θ-TaN (P-6m2), (11-20) surface, 4.4 Å film by PBEsol => work function 4.21 eV [measured: TaN (phase not stated): work function 4.3 eV (film, approximate, gate metal)]
LaO (Fm-3m), (110) surface, 7.2 Å film by PBEsol => work function 2.58 eV
MnCoNi2 (F-43m), (110) surface, 5.9 Å film by PBEsol => work function 4.89 eV
WMoN2 (Pmm2), (100) surface, 12.8 Å film by PBEsol => work function 4.47 eV
monoclinic Cu3Al2 (C2/m, #12), (001) facet, 5.2 Å film by r2SCAN => work function 4.56 eV
CsCl-type LiAg (Pm-3m), (110) surface, 9.0 Å film by r2SCAN => work function 3.47 eV
FeB-type TiSi, (010) facet, 7.2 Å film by RPBE => work function 3.82 eV
rhombohedral B2CTe (R3m, #160), atomically thin sheet, 3 layers by rVV10 (remark: doubtful) => work function 4.31 eV
Re3Co (P63/mmc), (10-10) surface, 4.6 Å film by r2SCAN+rVV10 => work function 4.81 eV
orthorhombic Zn2Al3 (Immm, #71), (001) facet, 21.2 Å film by PBEsol => work function 4.17 eV
TlGaTeS (R3m), sheet, 4 layers by PBEsol+D3(BJ)-ATM => work function 4.44 eV
trigonal W2Mo (P-3m1, #164), (10-10) facet, 7.7 Å film by PBEsol => work function 4.48 eV
Ru2Al3, thin film exposing the (001) face, about 14 Å thick, with Ge for the outermost Al by PBEsol => work function 4.47 eV
rhombohedral ordered PbS0.5Se0.5 (R-3m, #166), (11-20) facet, 6.4 Å film by LDA => work function 4.60 eV
orthorhombic W3GeSi5 (Fmm2, #42), (010) facet, 20.7 Å film by PBE => work function 4.33 eV
orthorhombic AgCuPdSn (Pmn2_1, #31), (100) facet, 4.5 Å film by PBEsol => work function 4.48 eV
rhombohedral NaMoSO (R3m, #160), (11-20) facet, 4.6 Å film by r2SCAN+rVV10 => work function 2.80 eV
trigonal Te (P3_121, #152), (0001) facet, 7.9 Å film by MS2 => work function 4.69 eV [measured: Te (hexagonal, P3121): work function 4.95 eV]
Cu3Sn (P63/mmc), (0001) surface, 4.2 Å film by LDA (remark: doubtful: the k-mesh, or the interpolation on it, may be too coarse) => work function 4.68 eV
orthorhombic CoB4 (Pnnm, #58), (010) facet, 10.6 Å film by revPBE => work function 5.37 eV
Bi2Te3, Zn substituting for Bi in a sheet, 12.5% Zn by PBEsol (remark: doubtful) => work function 5.42 eV
hexagonal MoPBr (P6_3mc, #186), atomically thin sheet, 2 layers by r2SCAN+D3(BJ)-ATM (remark: doubtful) => work function 5.95 eV
orthorhombic CuAlSe2 (Amm2, #38), atomically thin sheet, 3 layers by LDA+SOC (remark: doubtful) => work function 4.72 eV
1T-TiSe2, atomically thin sheet, 2 layers by LDA => work function 5.62 eV
tetragonal KZn2Ga2 (P4/nmm, #129), (100) facet, 8.9 Å film by PBE => work function 3.39 eV
fcc La (Fm-3m), (001) surface, 10.3 Å film by PBEsol => work function 2.79 eV [measured: La (P63/mmc): work function 3.4 eV]
ZrTaS4, neutral S_{Ta} in a sheet, 36-atom cell by PBEsol => work function 5.38 eV
monoclinic Sc5InN6 (C2/m, #12), (100) facet, 4.8 Å film by PBEsol => work function 3.52 eV
rhombohedral PdAu (R-3m, #166), (10-10) facet, 6.5 Å film by PBEsol => work function 5.31 eV
AuCuSb (Pmm2), (010) surface, 14.7 Å film by PBEsol => work function 4.84 eV
rhombohedral GeSb2Te4 (R3m, #160), atomically thin sheet, 2 layers by optB88-vdW (remark: doubtful) => work function 4.42 eV
HfVSi4 (Amm2), (010) surface, 5.4 Å film by vdW-DF-C09 => work function 4.43 eV